At the HSE06 level, CaIrMg2 (110) (space group Cmcm) (11.7 Å thick film) (remark: doubtful: it includes the strain energy of another functional's geometry) shows a surface energy σ of 1.0 J m⁻².